Formula  Symmetry  Case  Theory  Remark  Result
ligand redistribution WBr₅(g) + TiCl₄(g) → WBr₄Cl(g) + TiBrCl₃(g)  -  -  PBE0-D3(BJ)//ωB97X-D3(BJ)  not checked against measurements; strong spin-orbit coupling is left out  relative enthalpy of the transition state at 298 K, doublet path, step 1/2, versus separated reactants -11.3 kJ/mol
β-gallium oxide  -  W(Ga), charge 0, spin 3/2, on the Ga site with 6 O at a mean 2.00 Å, about Cs symmetry, nucleus: Ga with 6 O at 1.92 to 2.08 Å, 3.1 Å from the atom with the most spin, mean of 2 alike  DFT-HSE06  the isotropic part lacks core polarization  isotropic hf interaction constant a of ⁶⁹Ga 74.7 MHz; ⁶⁹Ga anisotropic hyperfine parameter b (A∥ = a + 2b) 0.88 MHz
gas-phase dissociation Zr(SiH3)(NMe2)3⁻ → Zr(SiH3)(NMe2)2⁻ + NMe2  -  -  ωB97M-V//ωB97X-D3(BJ)  not checked against measurements  ΔE of dissociation at 0 K 3.66 eV
adsorbed tin cluster of 6 atoms on single-layer WS₂  -  best structure from the search, no reaction with the substrate  rev-vdW-DF2  the same calculation in r2SCAN+rVV10 missed its lab check; the program warned about an electronic state  energy released per atom on forming the adsorbed cluster from free gas-phase atoms (positive if exothermic) 2.77 eV
Ta₂AlC  P6₃/mmc  Sc(Al)  PBEsol on r²SCAN geometries  not checked against measurements  dissolution energy of Sc with elemental bulk Sc and Al as reference states 0.71 eV
AlCl₃* + CuI* -> AlCl₃I* + Cu* on Al/Cu-terminated θ CuAl₂ (101)  -  -  RPBE//rev-vdW-DF2  only an estimate, as no saddle converged; further bonds break past the saddle  transition-state energy relative to the separately adsorbed reactants 0.96 eV
OH-terminated amorphous SiO₂ (4.1 OH nm⁻²)  -  band of the symmetric C-H stretch of CH3 bonded to C (mixed with the symmetric C-H stretch of CH2 bonded to C and O; one mode per cell) at the reacting site after the step O-H* + SiMe3(OEt) → O-SiMe2(OEt)* + CH4, A_cell = 1.5 nm²  DFT-PBEsol  not checked against measurements; one small patch, and a learned potential made the glass; the product may have lower forms  infrared band strength per cell for out-of-plane polarisation 3.8 km/mol
rearranged form of amorphous InGaZnO4 with OH, then modified (added HCl: 1.7 per nm²)  -  recoil ejection of GaCl from the surface, kick along the outward normal to the group GaCl as a whole, which has 3 Ga-O bonds to the surface and whose Ga lies 1.71 Å below the highest atom, 1.16 nm² cell at 0 K, one trajectory after a recoil of 9.045 eV, the departing fragment being the kicked atoms with any ligands that hung on them, less any that have broken away  r²SCAN molecular dynamics  may be off, as the trajectory didn't conserve energy well; a learned potential made the glass  maximum force holding the departing fragment back 5.02 eV/Å; height gained by the departing fragment at the maximum pull-back force 1.10 Å
HfO₂ (polar orthorhombic Pca2₁) doped with La on 6.25% of the cation sublattice and charge-balanced by vacancies on 1.56% of O sites  -  coherent with the (111) plane of the polar phase at +2% biaxial strain, in its own most stable orientation, one SQS supercell (Hf₃₀La₂O₆₃)  HSE06 on r²SCAN+rVV10 geometries  not checked against measurements  highest occupied level relative to that of the polar Pca2_1 film, aligned at the anions 0.00 eV; conduction-band-minimum shift from the polar Pca21 film's value, anion-aligned 0.00 eV
hexagonal gallium nitride  -  Ca(Ga)–Fe(Ga) pair, charge 0, spin 2, about Cs symmetry, nucleus: Fe with 4 N at 1.82 to 1.95 Å, part of the defect and with the most spin  r²SCAN on HSE06 geometries  transition-metal guests' couplings missed their lab check; the orbital term is left out, and may be large  ⁵⁷Fe isotropic HFC constant -9.88 MHz; anisotropic ⁵⁷Fe hyperfine coupling constant b (A∥ = a + 2b) -1.65 MHz
water-solvated [Fe(C₂H₄NO₂)₂(H₂O)₂] complex  -  octahedral, quintet, ligand bound by 2 amine N and 2 carboxyl O; ligand, in any protonation state: glycinate  B3LYP-D4/C-PCM with no outer waters  -  shortest Fe–O bond distance to the ligand's carboxyl O 2.095 Å; maximum bond length d(Fe–O) to the ligand's carboxyl oxygen 2.127 Å; shortest Fe–N(amine) bond length 2.197 Å; longest iron–amine N bond length 2.208 Å; Fe–OH₂ distance 2.225 Å
amorphous In-Ga-Zn oxide (In:Ga:Zn = 5:1:6)  -  O atom (neighbours Zn at 2.03 Å (which has 5 O), In at 2.15 Å (5 O), In at 2.16 Å (6 O), In at 2.21 Å (5 O)), defect-free, quenched sample 5, 1 eV broadening, energy scale calibrated to ZnO's measured peak  r²SCAN with a full core hole  not checked against measurements; a learned potential made the glass  O K-edge XAS peak cross-section (1st of 4 peaks) 0.90 Mb; σ_peak (O K-edge, 2nd of 4 peaks) 0.84 Mb; O K-edge XANES peak cross-section (peak 3 of 4) 0.69 Mb; σ_abs at the 4th of 4 O K-edge maxima 0.37 Mb
solution-phase exchange [TaO(C₃H₂O₄)(OH)₂(H₂O)]⁻ + C₃H₄O₄ ⇄ [Ta(C₃H₂O₄)(C₃H₃O₄)(OH)₃]⁻ + H₂O (solvent: water)  -  ligand, in any protonation state: malonate  ωB97M-V/SMD//B3LYP-D4 with 12 explicit outer waters  not checked against measurements, and ωB97M-V/SMD's mean absolute error on binding constants is 2.5 log units  log K at 25 °C 2.7; standard Gibbs free energy change for the reaction at 25 °C -15.6 kJ/mol
pristine Ti(0001)  -  Hf atom (in Cl2Hf; bonded to 2 Cl, and to 5 Ti of the surface) of reacted HfCl4 (split into Cl2Hf (on Ti) and 2 × Cl (on Ti)), surface concentration Γ = 0.84 nm⁻²  RPBE ΔSCF on r²SCAN+rVV10 geometries  its lab check passed, but had no case like this; its calibration, in a metal, may not carry over; other products may be lower; less sure for a transition metal in a compound  Hf 4f7/2 binding energy (referenced to the Fermi level, calibrated to one measured line) 14.69 eV
amorphous multicomponent oxide with In, Ga and Zn cations in a mole ratio of 1:4:1  -  O atom (neighbours Ga at 1.93 Å (which has 4 O), Ga at 1.94 Å (4 O), In at 2.33 Å (5 O), In at 2.41 Å (5 O); 2.8 Å from the defect) at an O vacancy (charge +2; the missing O was bonded to 3 Ga; nearest metals Ga at 1.7 Å, Ga at 2.3 Å, Ga at 2.3 Å, Ga at 3.4 Å and Ga at 3.6 Å)  HSE06 on r²SCAN geometries  such values missed their lab check; a learned potential made the glass; the sign means little, as η is near 1  ¹⁷O quadrupole coupling constant (C_Q) 2.17 MHz; asymmetry parameter η of the electric field gradient tensor 0.97
monoclinic hafnium oxide  P2₁/c  In(Hf)–Nb(Hf) pair, most stable geometry for each charge state  HSEsol  its two charges lie on unlike sites or axes; not checked against measurements  acceptor ionization energy (-1/0) 4.10 eV; dε(0/-1)/dP, referenced to the VBM 26 meV/GPa; pressure coefficient of the (0/-1) transition level relative to the conduction band, as depth below the CBM -15 meV/GPa
bixbyite In2O3  Ia-3  Mg on In's site next to N on O's site, charge +2, spin 1, on the In site with 6 O at a mean 2.19 Å, about C1 symmetry, nucleus: In with 5 O at 2.07 to 2.19 Å, 3.07 Å from the atom with the most spin  DFT-HSE06  the isotropic part lacks core polarization  ¹¹⁵In HFC tensor principal value closest to zero -8.59 MHz; ¹¹⁵In A-tensor principal component (middle in magnitude) -10.2 MHz; A(¹¹⁵In) principal value (largest in magnitude) -10.5 MHz
surface-hydroxylated α-Al₂O₃(0001) with bridge-bonded OH at an areal density of 15.3 nm⁻²  -  band of the symmetric C-H stretch of CH3 bonded to Al (5 modes per cell) at the reacting site after the step O-SiMe3* + Al2Me6 → O-Al2Me5* + SiMe4 (earlier: SiMe3(NMe2) binds at O-H and loses NMe2 as HNMe2), A_cell = 1.4 nm²  DFT-PBEsol  not checked against measurements; the product may have lower forms; rough, from few k-points  integrated IR absorption intensity per cell, summed over both in-plane polarisations 69 km/mol
wet-etch step in which aqueous OH⁻ breaks the Al-P bond of the AlP cluster model Al(OH)₂(H₂O)-PH₂  -  1 M etchant, +3 explicit H2O, hydrolytic cleavage  PBE0-D3(BJ)/SMD//B3LYP-D4  this method missed its lab check; the metal has fewer neighbors than in many solids, so may react far more easily than its film; the metal may hold too few waters; ωB97M-V's barriers on metals are below measured ones  Gibbs free energy barrier at 25 °C (largest rise from the reactants or any preceding minimum) 35.2 kJ/mol; log10 of the reaction rate per bond in 1/s from the Eyring equation at 25 °C with 1 M etchant 6.6
amorphous In-Zn oxide (In:Zn = 1:5)  -  Zn atom (bonded to 4 O; 3.78 Å from the defect) at interstitial H (charge +1; as a hydroxyl; nearest metals Zn at 2.2 Å, Zn at 2.3 Å, Zn at 2.5 Å, Zn at 2.8 Å and Zn at 2.9 Å)  DFT-r2SCAN  not checked against measurements; a learned potential made the glass; without the cell's charged background, about 0.2 eV higher per unit of positive charge; with the core hole its sign may differ  initial-state Zn 1s core-level binding energy shift relative to the Zn average in the defect-free film -0.26 eV; initial-state chemical shift of the Zn 1s XPS binding energy from the same atom's defect-free value 0.08 eV
pristine Co(0001)  -  ordered monolayer of the thiol C12H26S (R-SH → RS* + ½ H2, R = dodecyl), 1-molecule cell, 3.81 molecules/nm²  optB88-vdW on rev-vdW-DF2 geometries  not checked against measurements  average reaction energy per adsorbate (uncoated surface and gas as reference, negative = favourable) -2.97 eV
amorphous In-Ga-Zn oxide (In:Ga:Zn = 3:1:2)  -  O atom (bonded to 4 In; 2.32 Å from the defect) at an O vacancy with one H 3.6 Å away (charge -1; as H on metal; the missing O was bonded to 3 In and 1 Ga; the metals nearest to the vacant site are Zn at 1.5 Å, Ga at 1.6 Å, In at 2.5 Å, Zn at 2.8 Å and Zn at 3.5 Å)  LAK on r²SCAN geometries  such values missed their lab check; a learned potential made the glass; it may ionize in a larger cell; metals trap two of the electrons, and in HSE06 such forms are almost never as stable as charge +1  ¹⁷O quadrupole coupling constant (C_Q) 1.73 MHz
GaAs (gallium arsenide)  F4̄3m  As-core undissociated 60° dislocation with Ge on the Ga site,, Burgers vector 1/2⟨110⟩, line along ⟨110⟩, glide plane (111), core structure: glide set, with a 5/7 ring and a single period, one defect per 16.0 Å of line  DFT-r2SCAN  -  nearest-neighbour distance of Ge in the bulk, charge state +1 2.46 Å; Löwdin charge of Ge in the bulk, charge state +1 0.25 e
CH₃OH(ads) on PhEt/Mo(321) (PhEt coverage 1.2 nm⁻²)  -  1.67 nm² cell, PhEt: ethylbenzene  r²SCAN+rVV10//rev-vdW-DF2  the same calculation in rev-vdW-DF2 missed its lab check on clean surfaces  surface binding energy of the adsorbate, Eb (negative if bound) -1.02 eV